DFT results

r²SCAN molecular dynamics predicts that the recoil ejection of HfF(OH) from the surface of amorphous HfO2 with 6.7 OH per nm², then modified (added HF: 1.7 per nm²) (kick along the outward normal to the group HfF(OH) as a whole, which has 4 Hf-O bonds to the surface and whose Hf lies 2.06 Å below the highest atom, 1.19 nm² cell at 0 K, one trajectory after a recoil of 10.69 eV, the departing fragment being the kicked atoms with any ligands that hung on them, less any that have broken away) (remark: may be off, as the trajectory didn't conserve energy well; a learned potential made the glass) has a perpendicular kinetic energy of the ejecting fragment, t = 17.8 fs of 8.69 eV, a perpendicular kinetic energy of the ejecting fragment, t = 37.3 fs of 5.38 eV, a perpendicular kinetic energy of the ejecting fragment, t = 64.3 fs of 2.23 eV, a perpendicular kinetic energy of the ejecting fragment, t = 106.3 fs of 1.36 eV, a perpendicular kinetic energy of the ejecting fragment, t = 155.8 fs of 0.97 eV and a perpendicular kinetic energy of the ejecting fragment, t = 210.41 fs of 0.97 eV.